Calculated properties

With RPBE, we obtain for phosphorus diffusion along the Σ5 (310)[001] symmetric tilt grain boundary in fcc iridium (remark: the same calculation in r2SCAN missed its lab check) a segregation energy relative to the most stable site in bulk Ir (negative = favourable) of -2.15 eV.